- freestanding (100)-oriented HfO2 thin film 6 cation layers thick, cut from the ferroelectric orthorhombic Pca2_1 phase, polar axis ∥ c, double-sided H2O adsorption at 4 per 25 Å² per face: r2SCAN+rVV10 (remark: the same calculation in HSE06 missed its lab check; some molecules are loosely bound and turn easily; sensitive to the arrangement of H; the k-mesh can miss a band edge) depth of the bulk valence band maximum below the average of the two surface vacuum levels 5.63 eV
- H-containing amorphous SiBCN (8 at.% H, simulated as Si28B24N54C8H10), reaction Si-C + H2O → Si-OH + H-C of one molecule with one Si-C bond, single typical site: bond length 1.9 Å, Si under attack with 2 N and 2 C neighbors, departing C with 2 B and 2 Si neighbors and angles to the bond of 95°, 115° and 130°: r2SCAN on r2SCAN+rVV10 geometries (remark: not checked against measurements; the glass is a bond-switching model; this glass's gap and easiest reactions may be those of defects) energy of the unreacted molecule adjacent to the bond vs. the isolated molecule and guest-free glass -0.06 eV
- InGaZnO4 (amorphous), 11 O atoms (those within 4 Å of the defect) at an O vacancy (charge 0; the missing O was bonded to 3 In and 1 Ga; nearest metals Ga at 1.4 Å, In at 1.9 Å, In at 2.2 Å, In at 2.6 Å and Ga at 3.4 Å): r2SCAN (remark: not checked against measurements; a learned potential made the glass) mean O 1s ΔBE (initial state, same atoms, defective minus defect-free) 0.00 eV
- reaction in which HF cleaves the Ti–N bond of Ti(OH)3-NH2, a model fragment of an oxidised titanium nitride surface, in an aqueous medium, 3 additional explicit water molecules, 1 M etchant, pathway in which the metal first binds the incoming group: r2SCAN-D4/SMD//B3LYP-D4 (remark: this method missed its lab check; includes the metal's uptake of water; the metal may hold too few waters) free energy of the pre-reaction complex with respect to the isolated reactants at 25 °C -22.8 kJ/mol, G(TS1) − G(separated reactants) for Ti–F formation at 25 °C -1.0 kJ/mol, ΔG of the intermediate vs. separated reactants (bond intact, new ligand other than H2O on the metal, 25 °C) -48.6 kJ/mol, Gibbs energy of the Ti–N cleavage transition state (TS2) at 25 °C measured from the reactants at infinite separation -20.7 kJ/mol, free energy of the product complex with respect to the isolated reactants at 25 °C -50.7 kJ/mol